Within PBE0, Ca2 Hf3 O8 (space group C2/m, No. 12) is found to have a static dielectric constant of 14.0.
Within HSE06+D3, SmInS3 (space group Pnma) is found to have a density ρ of 5.86 g cm⁻³ and a signed distance to the hull of all other phases (positive above) of 38 meV/atom. In the lab, SmInS3 (orthorhombic, Pbam) shows a density of 5.08 g/cm³ (directly measured density).
rock salt ZrC (space group Fm$\bar{3}$m, No. 225) was studied in DFT (PBEsol), where its compression modulus equals 237 GPa. Experimentally, it has a bulk modulus of 223 GPa (cubic, polycrystal, 293 K).
ordered Ga$_{0.5}$Al$_{0.5}$P (space group P$\bar{4}$m2, No. 115) (temperature: 300, grain: 20) was studied in Boltzmann equation in PET-MAD, on a structure that the potential relaxed and DFT didn't, where its MLIP-BTE ⟨κ$_{lat}$⟩ at 300 K equals 48.10 W/mK, its highest principal lattice thermal conductivity at 300 K from the Peierls–Boltzmann equation with a machine-learned force field equals 53.16 W/mK, its κ$_{L}$ along the lowest-κ direction at 300 K (MLIP, BTE) equals 37.99 W/mK, its anisotropy factor κ$_{lat}$(max)/κ$_{lat}$(min) at T = 300 K from the BTE with MLIP force constants equals 1.40, its average lattice thermal conductivity without isotope scattering at 300 K from the Boltzmann transport equation with a machine-learned interatomic potential equals 49.44 W/mK and its phonon ⟨Γ/ω⟩ at 300 K (MLIP, BTE) equals 0.48 %.
Within r2SCAN+rVV10, Nb1 Rb1 S2 (space group P6$_{3}$/mmc, No. 194) is found to have an average volume per atom of 20.9 Å³ per atom.
Within r2SCAN meta-GGA, B6 C1 Sc1 Ti3(01$\bar{1}$8) surface (space group R3m, No. 160) is found to have a surface formation energy of 3.09 J/m².
Within Boltzmann equation in r2SCAN, Ga4 In2 O9 (space group P6$_{3}$/mcm, No. 193) (temperature: 300) is found to have a BTE-calculated mean phonon thermal conductivity κ$_{ph}$ at 300 K using the r²SCAN functional of 10.85 W/mK, a smallest principal value of the lattice thermal conductivity tensor at 300 K calculated with the r²SCAN functional of 10.7 W/mK, a ratio of maximum to minimum directional lattice thermal conductivity at 300 K from the Boltzmann transport equation with the r2SCAN functional of 1.03, a mean relative spectral width of the phonon modes at 300 K from Boltzmann transport theory at the r²SCAN level of 2.13 % and a r2SCAN BTE coherent share of κ$_{lat}$ at 300 K of 6.46 %.
WAl (space group P4/nmm) was studied in a learned potential, on a structure that the potential relaxed and DFT didn't, where its volume after relaxation with a machine-learning interatomic potential instead of DFT equals 15.26 Å³ per atom, its MLIP formation energy (MLIP-relaxed structure, no DFT relaxation) equals -0.094 eV atom⁻¹ and its MLIP energy above competing phases (MLIP-relaxed structure, no DFT relaxation) equals 27 meV/atom.
Within r2SCAN+rVV10, Li5 Si4 Sr3 (space group P$\bar{6}$, No. 174) is found to have a formation energy from the elements of -0.20 eV atom⁻¹.
La7 Te8 (space group Fm$\bar{3}$m, No. 225) (wavelength: 633, thickness: 10) was studied in r2SCAN+rVV10, for the best-conducting or the mean polarisation (remark: above a zero of ε1 at 1.45 eV that is too damped to count), where its lowest plasmon excitation energy (polarization-averaged or polarized along the best-conducting direction) equals 10.10 eV.
As2 Lu3 Se1 (space group Immm, No. 71) was studied in r2SCAN meta-GGA, where its r.m.s. velocity on the Fermi surface equals 8.61 10⁵ m/s, its plasma frequency along the a axis equals 4.21 eV, its ω$_{p}$,b equals 4.67 eV and its c-axis plasma energy ħω_p equals 4.48 eV.
Be2 S16 Si7 (space group I$\bar{4}$2m, No. 121) was studied in HSE06 hybrid DFT, where its average volume per atom equals 23.2 Å³ per atom.
Within r2SCAN+rVV10, CsKSb (space group P63/mmc) is found to have a compression modulus of 17 GPa.
Bi1 Nd2 O2(105) surface (space group I4/mmm, No. 139) was studied in DFT (PBEsol), where its work function φ equals 3.44 eV.
B2 O6 Rh1 Y1 (space group R$\bar{3}$, No. 148) was studied in HSE06 hybrid DFT, where its theoretical E$_{gap}$ equals 3.83 eV.
Bi1 Nd2 Te4 (space group Imma, No. 74) was studied in r2SCAN+rVV10, where its compression modulus equals 38 GPa.